{"compound": "V₅W₄Cr (110) surface", "space_group": "P4/mmm, #123", "system": "4.3-Å-thick slab", "method": "HSE06 hybrid DFT", "WF [eV]": 4.76}
{"compound": "SrRu2Ge2", "space_group": "I4/mmm", "system": "(100) surface, 6.4 Å film", "method": "TASK", "WF [eV]": 3.47}
{"compound": "NbMnRuIr", "space_group": "F-43m", "system": "neutral Ir-on-Ru antisite, 32-atom cell, from the pure elements", "method": "MACE-MPA-0 (machine-learned potential)", "defect formation enthalpy ΔH_f [eV]": -0.19}
{"compound": "EuCu3Mn4O12", "space_group": "Im-3", "system": "V substituting for Mn, 1 in 8", "method": "DFT (PBEsol)", "remark": "not the ground state", "density of states N(E) averaged over approximately E_F ± 0.4 eV [states/eV per atom]": 0.586, "near-E_F spin polarization [%]": 60.93, "net magnetic moment of the simulation cell (spin only) [Bohr magnetons]": 28.74, "max. atomic spin moment m_s [Bohr magnetons]": 6.265}
{"compound": "La₃RhPt₂Sn₃ (101̄0) surface", "space_group": "P6̄2m, #189", "system": "6.6-Å-thick slab", "method": "r2SCAN meta-GGA", "WF [eV]": 2.72}
{"compound": "NbVS₅", "space_group": "P2₁/m, #11", "system": "2D sheet, N = 2 layers", "method": "r2SCAN+D3(BJ)-ATM", "energy of cleavage [J/m²]": 0.35}
{"compound": "TaVSi (100) surface", "space_group": "P4/nmm, #129", "system": "8.8-Å-thick slab", "method": "r2SCAN+SOC", "γ_surf [J/m²]": 2.94}
{"compound": "Ti₂TaMo₆", "space_group": "C2/m, #12", "method": "optB88-vdW", "calculated band gap E_g [eV]": 0.00}
{"compound": "Li3As", "space_group": "P63/mmc", "system": "(0001) surface, 7.8 Å film", "method": "HSE06 hybrid DFT", "electron affinity χ [eV]": 1.48}
{"compound": "La13Zn2", "space_group": "P-1", "system": "Ga substituting for Zn, 1 in 4", "method": "DFT (PBEsol)", "substitutional energy [eV]": -0.59}
{"compound": "SrZnSi", "space_group": "P63/mmc", "system": "(11-20) surface, 8.5 Å film", "method": "PET-OMAD-S (machine-learned potential)", "γ_surf [J/m²]": 1.03}
{"compound": "InGa5P4As2", "space_group": "Cm", "system": "Zn substituting for Ga (site 4 of 5), 1 in 15", "method": "HSE06 hybrid DFT", "calculated maximum gap around the Fermi energy [eV]": 1.634, "calculated highest occupied to lowest unoccupied eigenvalue gap [eV]": 0.000}
{"compound": "Cs₂TlMnCl₆", "space_group": "Fm3̄m, #225", "method": "r2SCAN meta-GGA", "incompressibility [GPa]": 24}
{"compound": "CuIrS₂ (112̄0) surface", "space_group": "R3̄m, #166", "system": "7.1-Å-thick slab", "method": "rev-vdW-DF2", "remark": "doubtful: it includes the strain energy of another functional's geometry", "γ_surf [J/m²]": 1.15}
{"compound": "HfGeTe", "system": "thin (100)-oriented layer, thickness: approx. 10 Å", "method": "DFT-LDA", "density of states N(E) averaged over approximately E_F ± 0.2 eV [states/eV per atom]": 0.332}
{"compound": "MgZn₂Se₂Te (100) surface", "space_group": "Imm2, #44", "system": "4.1-Å-thick slab", "method": "HISS", "calculated direct gap E_g,dir [eV]": 3.926}
{"compound": "La₃Ni₄Si₂ (110) surface", "space_group": "C2/m, #12", "system": "14.9-Å-thick slab", "method": "r2SCAN meta-GGA", "WF [eV]": 3.35}
{"compound": "Nb₅Mo₄Co (110) surface", "space_group": "P4/mmm, #123", "system": "4.5-Å-thick slab", "method": "vdW-DF3-opt1", "remark": "doubtful", "density of states N(E) averaged over approximately E_F ± 0.2 eV [states/eV per atom]": 1.379}
{"compound": "Ca₁₂SnSi₃O₄", "space_group": "Im3̄m, #229", "method": "DFT (PBEsol)", "remark": "doubtful: the cell and its end members may not have kept one structure", "enthalpy of mixing ΔH_mix from the Pm3̄m end members Ca₃SnO and Ca₃SiO [meV atom⁻¹]": 2.312}
{"compound": "In₄AlAs₃Sb₂ (010) surface", "space_group": "Cm, #8", "system": "8.7-Å-thick slab", "method": "HSE06 hybrid DFT", "ionization energy [eV]": 5.23}
{"compound": "VFeF₆", "space_group": "R3̄, #148", "method": "DFT (PBEsol)", "density of states N(E) averaged over approximately E_F ± 0.4 eV [states/eV per atom]": 0.534, "near-E_F spin polarization [%]": -100, "max. atomic spin moment m_s [Bohr magnetons]": 3.762}
{"compound": "Co₂CuSn₄ (101̄1) surface", "space_group": "R3̄m, #166", "system": "10.5-Å-thick slab", "method": "vdW-DF3-opt1", "WF [eV]": 4.52}
{"compound": "V4InGaC2", "space_group": "P-6m2", "system": "(11-20) surface, 4.4 Å film", "method": "DFT (PBEsol)", "remark": "doubtful", "density of states N(E) averaged over approximately E_F ± 0.2 eV [states/eV per atom]": 0.481}
{"compound": "NbIr₂Cu (100) surface", "space_group": "I4/mmm, #139", "system": "3.9-Å-thick slab", "method": "DFT (PBEsol)", "γ_surf [J/m²]": 3.03}
{"compound": "Zn₆S₂Se₃Te", "space_group": "P4̄m2, #115", "system": "neutral V_Se center (site 2 of 2), simulation box of 24 atoms", "method": "r2SCAN meta-GGA", "calculated maximum gap around the Fermi energy [eV]": 1.639, "calculated highest occupied to lowest unoccupied eigenvalue gap [eV]": 1.639}
{"compound": "Cu2ZnSnS4", "space_group": "I-42m", "system": "Pt substituting for Cu, 1 in 10", "method": "r2SCAN meta-GGA", "unit-cell parameter a [Å]": 5.406, "c-axis lattice parameter [Å]": 10.92, "doped-site bond distance d_avg, averaged over the 4 nearest neighbours [Å]": 2.365, "change in average atomic volume [%]": 0.633}
{"compound": "VCr2Mn3", "space_group": "P4/mmm", "system": "(110) surface, 9.9 Å film", "method": "BEEF-vdW", "remark": "doubtful: it includes the strain energy of another functional's geometry", "γ_surf [J/m²]": 2.99}
{"compound": "ordered Hf₀.₅Ti₀.₅N (112̄0) surface", "space_group": "P6₃/mmc, #194", "system": "4.6-Å-thick slab", "method": "DFT (PBEsol)", "WF [eV]": 3.32}
{"compound": "Pt₆Ni₂Al", "system": "thin (001)-oriented layer, film thickness ~8 Å, plane indexed on the ordered lattice, Rh replacing the outermost Pt atoms", "method": "rMS-RPBEl", "density of states N(E) averaged over approximately E_F ± 0.2 eV [states/eV per atom]": 1.454}
{"compound": "In₈Te₃Se₃S₂", "system": "2D sheet", "method": "r2SCAN meta-GGA", "E_mix (reference: In₄Se₃S and In₄Te₃S sheets of the same type) [meV atom⁻¹]": 0.024}
{"compound": "cubic Hf₃N₄", "system": "Mn_Hf center, Mn doping level: 16.7%", "expt.": "undoped Hf3N4 (cubic Th3P4 type, I-43d): band gap = 1.8 eV (nearly direct; spectroscopy combined with theory, soft X-ray spectroscopy)", "method": "LDA (VWN)", "calculated maximum gap around the Fermi energy [eV]": 0.346, "calculated highest occupied to lowest unoccupied eigenvalue gap [eV]": 0.346}
{"compound": "LaAuS₂", "space_group": "Pbcm, #57", "system": "Cl_S center (5-fold site), 1 in every 16 substituted", "method": "HSE06 hybrid DFT", "substitutional energy [eV]": 0.62}